Computed values

Within DFT-HSE06, beryllium substituting for carbon in 4H-silicon carbide (charge-state-specific ground-state geometry) (remark: the same atoms are lower as another defect; not checked against measurements) is found to have a Fermi level above EV at which the stable charge state changes between -1 and -2, for a hydrostatic volume change of -1.5% of 2.321 eV, a Fermi level above EV at which the stable charge state changes between -1 and -2, for a hydrostatic volume change of +1.5% of 2.275 eV, an ε(-1/-2) − E_VBM at -2% biaxial (001) strain of 2.388 eV, a thermodynamic transition level (-1/-2) relative to the valence band maximum, uniaxial stress along [100] giving -1% strain, energetically preferred orientation of 2.331 eV and a thermodynamic transition level (-1/-2) relative to the valence band maximum, uniaxial stress along [100] giving +1% strain, energetically preferred orientation of 2.283 eV. Within DFT-HSE06, a native nitrogen interstitial in cubic boron nitride (charge-state-specific ground-state geometry) (remark: not checked against measurements) is found to have a Fermi level above EV at which the stable charge state changes between +1 and 0, for a hydrostatic volume change of -1.5% of 1.768 eV, a Fermi level above EV at which the stable charge state changes between +1 and 0, for a hydrostatic volume change of +1.5% of 1.756 eV, a defect level (+1/0) above Ev with -2% biaxial strain in the (001) plane, in the energetically preferred orientation of 1.571 eV, a defect level (+1/0) above Ev with +2% biaxial strain in the (001) plane, in the energetically preferred orientation of 1.358 eV, a thermodynamic transition level (+1/0) relative to the valence band maximum, uniaxial stress along [110] giving -1% strain, energetically preferred orientation of 1.687 eV and a thermodynamic transition level (+1/0) relative to the valence band maximum, uniaxial stress along [110] giving +1% strain, energetically preferred orientation of 1.659 eV. Within DFT-HSE06, lithium substituting for zinc next to tungsten substituting for indium in IGZO (space group P2/m) (ordered cations, ground-state configuration in each charge state) (remark: the supercell may bias an open shell's anisotropy; its two charges lie on unlike sites or axes; not checked against measurements) is found to have a Fermi level above EV at which the stable charge state changes between +2 and +1, for a hydrostatic volume change of -1.5% of 2.233 eV, a Fermi level above EV at which the stable charge state changes between +2 and +1, for a hydrostatic volume change of +1.5% of 2.482 eV, an ε(+2/+1) − E_VBM at -2% biaxial (001) strain of 2.602 eV, a (+2/+1) charge transition level above the VBM at -1% strain under uniaxial stress along [100] of 2.333 eV and a (+2/+1) charge transition level above the VBM at +1% strain under uniaxial stress along [100] of 2.398 eV. Within DFT-HSE06, carbon substituting for oxygen next to an interstitial hydrogen atom in β-gallia (space group C2/m) (charge-state-specific ground-state geometry) (remark: its two charges lie on unlike sites or axes; not checked against measurements) is found to have a Fermi level above EV at which the stable charge state changes between +3 and +1, for a hydrostatic volume change of -1.5% of 2.335 eV, a Fermi level above EV at which the stable charge state changes between +3 and +1, for a hydrostatic volume change of +1.5% of 2.342 eV, an ε(+3/+1) − E_VBM at +2% biaxial (001) strain of 1.972 eV, a (+3/+1) charge transition level above the VBM at -1% strain under uniaxial stress along [100] of 2.453 eV and a (+3/+1) charge transition level above the VBM at +1% strain under uniaxial stress along [100] of 2.222 eV. Within DFT-HSE06, cadmium substituting for zirconium in monoclinic zirconium oxide (space group P2_1/c) (charge-state-specific ground-state geometry) (remark: not checked against measurements) is found to have a Fermi level above EV at which the stable charge state changes between 0 and -2, for a hydrostatic volume change of -1.5% of 1.392 eV, a Fermi level above EV at which the stable charge state changes between 0 and -2, for a hydrostatic volume change of +1.5% of 1.383 eV, an ε(0/-2) − E_VBM at -2% biaxial (001) strain of 1.459 eV, an ε(0/-2) − E_VBM at +2% biaxial (001) strain of 1.374 eV, a (0/-2) charge transition level above the VBM at -1% strain under uniaxial stress along [100] of 1.401 eV and a (0/-2) charge transition level above the VBM at +1% strain under uniaxial stress along [100] of 1.368 eV. Within DFT-HSE06, substitutional zinc next to an interstitial sodium atom in silicon-I (charge-state-specific ground-state geometry) is found to have a Fermi level above EV at which the stable charge state changes between 0 and -1, for a hydrostatic volume change of -1.5% of 0.292 eV, a Fermi level above EV at which the stable charge state changes between 0 and -1, for a hydrostatic volume change of +1.5% of 0.315 eV, a defect level (0/-1) above Ev with -2% biaxial strain in the (001) plane, in the energetically preferred orientation of 0.249 eV, a defect level (0/-1) above Ev with +2% biaxial strain in the (001) plane, in the energetically preferred orientation of 0.197 eV, a thermodynamic transition level (0/-1) relative to the valence band maximum, uniaxial stress along [110] giving -1% strain, energetically preferred orientation of 0.261 eV and a thermodynamic transition level (0/-1) relative to the valence band maximum, uniaxial stress along [110] giving +1% strain, energetically preferred orientation of 0.288 eV. Within DFT-HSE06, aluminum substituting for hafnium next to an interstitial hydrogen atom in ordered Hf0.5Zr0.5O2 (space group Pc) (atomically ordered alloy, global-minimum geometry for each charge state q) (remark: not checked against measurements) is found to have a Fermi level above EV at which the stable charge state changes between 0 and -2, for a hydrostatic volume change of -1.5% of 4.432 eV, a Fermi level above EV at which the stable charge state changes between 0 and -2, for a hydrostatic volume change of +1.5% of 4.390 eV, an ε(0/-2) − E_VBM at -2% biaxial (001) strain of 4.376 eV, an ε(0/-2) − E_VBM at +2% biaxial (001) strain of 4.383 eV, a (0/-2) charge transition level above the VBM at -1% strain under uniaxial stress along [100] of 4.374 eV and a (0/-2) charge transition level above the VBM at +1% strain under uniaxial stress along [100] of 4.439 eV. N on O's site next to interstitial Cu in α-quartz SiO2 (space group P3221) (in its lowest form at each charge) was studied in DFT-HSE06 (remark: the supercell may bias an open shell's anisotropy; not checked against measurements), where its Fermi level above EV at which the stable charge state changes between +1 and 0, for a hydrostatic volume change of -1.5% equals 2.925 eV, its Fermi level above EV at which the stable charge state changes between +1 and 0, for a hydrostatic volume change of +1.5% equals 2.884 eV, its ε(+1/0) − E_VBM at -2% biaxial (001) strain equals 2.944 eV, its ε(+1/0) − E_VBM at +2% biaxial (001) strain equals 2.859 eV, its thermodynamic transition level (+1/0) relative to the valence band maximum, uniaxial stress along [100] giving -1% strain, energetically preferred orientation equals 2.919 eV and its thermodynamic transition level (+1/0) relative to the valence band maximum, uniaxial stress along [100] giving +1% strain, energetically preferred orientation equals 2.891 eV.